interstitial H in non-crystalline InGaZnO4, number of atoms: 168, sample index: 5, Fermi level: CBM, reference: ½H2 / DFT-r2SCAN (remark: a learned potential made the glass; not checked against measurements) / E_form (q = +1, most stable site): -1.16 eV / most-stable-site formation energy (charge -1, only hydridic H counted at -1): 0.62 eV
amorphous InGaO_x (In/Ga = 3/1), In atom (bonded to 5 O; to 6 O without the defect; 2.30 Å from the defect) at an O vacancy (charge +2; the missing O was bonded to 4 In; nearest metals In at 2.3 Å, In at 2.3 Å, In at 2.5 Å, In at 3.0 Å and In at 3.2 Å) / LAK on r2SCAN geometries (remark: such values missed their lab check, which had only other elements; a learned potential made the glass; includes a lasting rearrangement of the glass) / C_Q(¹¹⁵In): -105 MHz
amorphous GaZnO_x (Ga/Zn = 1/5), Zn atom (bonded to 5 O; 3.78 Å from the defect) at an O vacancy (charge 0; the missing O was bonded to 4 Zn; nearest metals Zn at 1.4 Å, Zn at 1.9 Å, Zn at 1.9 Å, Ga at 3.3 Å and Zn at 3.5 Å) / DFT-r2SCAN (remark: such values missed their lab check; a learned potential made the glass) / ⁶⁷Zn C_Q: -16.8 MHz / electric field gradient asymmetry parameter: 0.81
aqueous cleavage of the Si-N bond of Si(SiH3)(NH2)2-NHSiH3 (a cluster model of silicon-rich nitride) by F⁻, associative pathway, 3 additional explicit waters, etchant concentration 1 mol/L / ωB97M-V/SMD//B3LYP-D4 (remark: this method missed its lab check; the change with temperature is unreliable; the vibrations don't confirm a saddle; ωB97M-V's Si-N barriers are far below those from measured etch rates) / ΔG‡ at 80 °C (maximum rise in G from the reactants or any prior minimum): 88.5 kJ mol⁻¹ / log10 k (Eyring, per bond, k in s⁻¹, 80 °C, 1 M etchant): -0.2
In-Ga-Zn oxide (amorphous, 3:2:1 metal atomic ratio), O atom (neighbours Ga at 1.83 Å (which has 3 O), Zn at 1.98 Å (4 O), In at 2.17 Å (6 O); 3.24 Å from the defect) at an O vacancy (charge +1; the missing O was bonded to 2 In and 2 Ga; nearest metals Ga at 1.8 Å, Ga at 1.9 Å, In at 2.2 Å, In at 2.4 Å and Ga at 3.5 Å) / DFT-r2SCAN (remark: a learned potential made the glass; this form is never the stable one in HSE06) / atomic s spin population ρs in the PAW sphere: 0.004 electrons / p-orbital spin population in the atom's PAW sphere: 0.063 electrons
transition state of the gas-phase protolysis MoH2Cp2 + HCOOH → MoH(HCOO)Cp2 + H2, singlet pathway / ωB97X-D3(BJ) / H···H distance (forming bond): 0.78 Å / MBO of the forming H–H bond: 0.81
gaseous P(OH), name: hydroxophosphorus / ωB97M-V//ωB97X-D3(BJ) / P 3p contribution to the orbital from which the electron is removed in vertical ionisation: 82 % / O 2p contribution to the orbital from which the electron is removed in vertical ionisation: 16 % / r_rms (ionized orbital, vertical ionization): 1.5 Å
the reaction RhCp(CO)2* + O* → RhCp(CO)* + CO2* on Rh(211) / rev-vdW-DF2 (remark: this method puts whole depositions too far uphill; a bond is so stretched that an adsorbate may be little more than its pieces) / reaction energy relative to isolated adsorbed species, without coadsorbate interactions: 0.33 eV
C40 NbSi2 (space group P6222) / TASK (remark: not checked against measurements) / combined area of the spin-up and spin-down Fermi surfaces: 15.1 Å⁻² / mean Fermi velocity vF: 5.28 ×10⁵ m/s / DOS at EF: 0.307 states/(eV atom)
a-Al2O3 (7.2 OH/nm²), C atom (bonded to 3 H and C) of intact adsorbed EtOH, adsorption density 0.90 nm⁻² / HSE06 ΔSCF on r2SCAN+rVV10 geometries (remark: not checked against measurements; one small patch, and a learned potential made the glass; the surface is metastable, as it has a lower form) / core-level C 1s binding-energy shift (relative to C bonded to 3 H and C in gaseous EtOH): -0.04 eV
O-covered TiN(111) (1 ML O in the sites the next N layer would occupy), 1/3 of the O carrying H, (cyclopentadienyl)tris(dimethylamido)hafnium adsorbed, 0.93 nm² supercell / rev-vdW-DF2//r2SCAN+rVV10 (remark: not checked against measurements; crowded by its periodic images) / energy of molecular adsorption, with negative values meaning bound: -1.27 eV
gaseous Ta(NMe2)3, name: tris(dimethylamido)tantalum / ωB97M-V//ωB97X-D3(BJ) / E(cation, optimized) − E(cation, neutral geometry): -0.14 eV
reactant complex of the gas-phase reaction HfCpCl3 + SiF(OSiH3)3 → HfCl3F + Si(OSiH3)3(cyclo[CHCHCHCHCH]), singlet; second reactant: a molecular model of a fluoride; surface modeled: silica / ωB97X-D3(BJ) / Si–C distance (bond formed in the reaction): 4.03 Å / Mayer bond order for the silicon–carbon bond established in the course of the reaction: 0.00
gaseous SnF2⁻, doublet, anion of: tin difluoride / ωB97X-D3(BJ) / harm. freq. (mode 1/3, ascending): 172 cm⁻¹ / harm. freq. (mode 2/3, ascending): 467 cm⁻¹ / harm. freq. (mode 3/3, ascending): 486 cm⁻¹
In-Ga-Zn oxide (amorphous, 4:1:1 metal atomic ratio), O atom (bonded to 1 In and 3 Zn at 1.97 to 2.14 Å), defect-free, melt-quenched sample 1 / HSE06 on r2SCAN geometries (remark: such values missed their lab check; a learned potential made the glass) / ¹⁷O quadrupolar coupling constant C_Q: 1.95 MHz
cleavage of hydrogen from surface-bound SiH3N(CH3)2, with SiH2N(CH3)2 and H both staying adsorbed, on tetragonal MoSi2(112) terminated by silicon / harmonic transition-state theory on RPBE//rev-vdW-DF2 (remark: the saddle has no imaginary mode on a rigid slab) / log10 k_fwd (s⁻¹) at 200 °C: 7.7 / log10 k_fwd (s⁻¹) at 300 °C: 8.4 / log10 k_fwd (s⁻¹) at 400 °C: 8.9 / log10 of the reverse rate constant in s⁻¹ at 300 °C, per site at unit coverages: 0.7 / log10 of the reaction probability per gas-surface collision at 300 °C: -8.3